DFT results

We ran r2SCAN on the neutral I vacancy (VI) (site 1 of 2) in KNa2ScI6 [R3] (30-atom simulation cell) and found that its net spin magnetization integrated over the cell is 1 μ_B and its largest on-site spin moment is 0.407 μ_B.
We ran r2SCAN+D4 on Li incorporated on the Mg sublattice (LiMg) in MgZnSiO4 [Pmc21] (on 1 of 4 sublattice sites) and found that its net spin magnetization integrated over the cell is 1 μ_B and its largest on-site spin moment is 0.213 μ_B.
When neutral antisite Te on the Cd sublattice (TeCd) in Pb2CdSTe2 [P-3m1] (24-atom simulation cell) is calculated with PBEsol (remark: doubtful: the moment doesn't fit the electron count, so bands are partly filled on this k-mesh), the net spin magnetization integrated over the cell is 0.533 μ_B and the largest on-site spin moment is 0.087 μ_B.
We ran optPBE-vdW on Mo incorporated on the As sublattice (MoAs) in CaAgAsO4 [Cmcm] (on 1 of 4 sublattice sites) (remark: doubtful) and found that its net spin magnetization integrated over the cell is 0.468 μ_B and its largest on-site spin moment is 0.334 μ_B.
When In incorporated on the Cd sublattice (InCd) (site 2 of 2) in CdZn2S3 [Cm] (on 1 of 6 sublattice sites) is calculated with DD-RSH-CAM (remark: doubtful), the net spin magnetization integrated over the cell is 1 μ_B.
We ran r2SCAN on S incorporated on the Br sublattice (SBr) in Cs2PoCl2Br4 [I4/mmm] (on 1 of 16 sublattice sites) and found that its net spin magnetization integrated over the cell is 1 μ_B and its largest on-site spin moment is 0.701 μ_B.
When Sr substituting for Lu in fergusonite LuNbO4 [C2/c] (1 in 4) is calculated with WC, the net spin magnetization integrated over the cell is 0.928 μ_B and the largest on-site spin moment is 0.096 μ_B.
We ran PBEsol on a neutral Ga vacancy (site 4 of 4) in In3Ga4AlN8 [P3m1] (48-atom cell) (remark: doubtful: the moment doesn't fit the electron count, so bands are partly filled on this k-mesh) and found that its net spin magnetization integrated over the cell is 2.75 μ_B and its largest on-site spin moment is 0.474 μ_B.
We ran PBEsol on P incorporated on the O sublattice (PO) (site 4 of 4) in ordered HfSn0.5Ge0.5O4 [Cmm2] (on 1 of 32 sublattice sites) and found that its net spin magnetization integrated over the cell is 1 μ_B and its largest on-site spin moment is 0.464 μ_B.
When Pb substituting for In (site 2 of 2) in In2Al4N5As [P3m1] (1 in 8) is calculated with HSE06 (remark: doubtful), the net spin magnetization integrated over the cell is 0.500 μ_B and the largest on-site spin moment is 0.160 μ_B.
We ran LDA on Be substituting for Li in LiB6C [Amm2] (1 in 8) (remark: doubtful) and found that its net spin magnetization integrated over the cell is 0.001 μ_B and its largest on-site spin moment is 0.000 μ_B.
When As substituting for Se in a sheet of Bi2S2Se (1 in 7) is calculated with r2SCAN+D4, the net spin magnetization integrated over the cell is 1 μ_B and the largest on-site spin moment is 0.294 μ_B.
We ran r2SCAN+SOC on O incorporated on the N sublattice (ON) (site 1 of 3) in Mg2TiSiN4 [Pmn21] (on 1 of 16 sublattice sites) and found that its net spin magnetization integrated over the cell is 0.970 μ_B, its largest on-site spin moment is 0.773 μ_B and its magnitude of the largest atomic orbital magnetic moment is 0.018 μ_B.
We ran r2SCAN on Ge incorporated on the Bi sublattice (GeBi) in beta-bismuth tetratitanate (on 1 of 6 sublattice sites) and found that its net spin magnetization integrated over the cell is 1 μ_B and its largest on-site spin moment is 0.163 μ_B.
We ran TASK on Cr incorporated on the Al sublattice (CrAl) in chalcopyrite copper aluminum disulfide (on 1 of 10 sublattice sites) and found that its net spin magnetization integrated over the cell is 3.01 μ_B and its largest on-site spin moment is 3.542 μ_B.
We ran PBEsol on N incorporated on the S sublattice (NS) in ordered KLiS0.5Se0.5 [P4mm] (on 1 of 4 sublattice sites) and found that its net spin magnetization integrated over the cell is 1 μ_B and its largest on-site spin moment is 0.673 μ_B.
When Mn incorporated on the Na sublattice (MnNa) in juangodoyite Na2CuC2O6 (on 1 of 8 sublattice sites) is calculated with PBEsol, the net spin magnetization integrated over the cell is 8 μ_B and the largest on-site spin moment is 4.302 μ_B.
We ran r2SCAN on S incorporated on the O sublattice (SO) (site 1 of 3) in FeSeO3F [P21/c] (on 1 of 24 sublattice sites) (remark: not the ground state) and found that its net spin magnetization integrated over the cell is 40 μ_B and its largest on-site spin moment is 4.067 μ_B.
We ran PBEsol on vanadium incorporated on the In sublattice in D019 Ni3In (25% V substitution) and found that its net spin magnetization integrated over the cell is 0.000 μ_B and its largest on-site spin moment is 0.000 μ_B.
When Ti incorporated on the Zn sublattice (TiZn) (site 2 of 2) in 4H-zinc sulfide [P63mc] (on 1 of 16 sublattice sites) is calculated with r2SCAN+D3(BJ)-ATM, the net spin magnetization integrated over the cell is 2 μ_B and the largest on-site spin moment is 1.470 μ_B.
When neutral antisite Mn on the S sublattice (MnS) in Zr6MnS2 [P31m] (27-atom simulation cell) is calculated with HSE06 (remark: doubtful), the net spin magnetization integrated over the cell is 10.09 μ_B.
We ran rVV10 on In incorporated on the Si sublattice (InSi) in andalusite (Al2SiO5) (on 1 of 4 sublattice sites) and found that its net spin magnetization integrated over the cell is 1 μ_B and its largest on-site spin moment is 0.420 μ_B.
When In7FeSe8 [Pm] (middle dopant–dopant configuration) is calculated with BEEF-vdW (remark: doubtful: the moment doesn't fit the electron count, so bands are partly filled on this k-mesh), the net spin magnetization integrated over the cell is 7.589 μ_B and the largest on-site spin moment is 3.187 μ_B.
We ran r2SCAN on Bi incorporated on the Mo sublattice (BiMo) in HfMoO4 [I41/amd] (on 1 of 4 sublattice sites) and found that its net spin magnetization integrated over the cell is 5 μ_B and its largest on-site spin moment is 1.268 μ_B.
We ran OFR2 on Ag substituting for Zn in ZnAl2GeN4 [I-42m] (1 in 5) and found that its net spin magnetization integrated over the cell is 1 μ_B and its largest on-site spin moment is 0.237 μ_B.
When S incorporated on the O sublattice (SO) (next to 2 Zr) in gadolinium zirconate pyrochlore (on 1 of 28 sublattice sites) is calculated with PBEsol, the net spin magnetization integrated over the cell is 56 μ_B and the largest on-site spin moment is 6.865 μ_B.
We ran PBEsol on In incorporated on the Ni sublattice (InNi) in Rb2CdNiF6 [Fm-3m] (on 1 of 4 sublattice sites) (remark: not the ground state) and found that its net spin magnetization integrated over the cell is 5.074 μ_B and its largest on-site spin moment is 1.500 μ_B.
We ran PBEsol on a neutral N vacancy (site 6 of 6) in ScAl2N3 [P3m1] (48-atom cell) (remark: doubtful: the moment doesn't fit the electron count, so bands are partly filled on this k-mesh) and found that its net spin magnetization integrated over the cell is 0.603 μ_B and its largest on-site spin moment is 0.026 μ_B.
We ran r2SCAN+rVV10 on Ca incorporated on the Na sublattice (CaNa) (site 1 of 2) in Na2InRhO4 [P2/m] (on 1 of 8 sublattice sites) and found that its net spin magnetization integrated over the cell is 1 μ_B and its largest on-site spin moment is 0.739 μ_B.
When Cd incorporated on the Ga sublattice (CdGa) (site 2 of 4) in delta-gallium selenide [P63mc] (4.17% Cd substitution) is calculated with HSE06+D3(BJ) (remark: doubtful), the net spin magnetization integrated over the cell is 0.500 μ_B and the largest on-site spin moment is 0.085 μ_B.
When the neutral Mn vacancy (VMn) in Ca3MnNiO6 [R-3c] (44-atom simulation cell) is calculated with r2SCAN (remark: not the ground state), the net spin magnetization integrated over the cell is 21 μ_B and the largest on-site spin moment is 2.574 μ_B.
When Au incorporated on the Si sublattice (AuSi) in cristobalite silica [P41212] (12.5% Au substitution) is calculated with r2SCAN, the net spin magnetization integrated over the cell is 1 μ_B and the largest on-site spin moment is 0.251 μ_B.